DFT results

With PBEsol, we obtain for tetragonal ordered SrHf0.5Ti0.5O3 (100) [I4/m] (5.6 Å film) a surface energy of 1.07 J/m².
With PET-OMAD-S (machine-learned potential), we obtain for rhombohedral ordered Sn0.5Ge0.25Si0.25 [R3m] a shear modulus (Hill average) of 25.26 GPa, a Young's modulus (Hill average) of 65.41 GPa, an elastic constant C11 of 92.07 GPa, an elastic constant C12 of 36.57 GPa, an elastic constant C13 of 30.95 GPa and an elastic constant C33 of 96.97 GPa.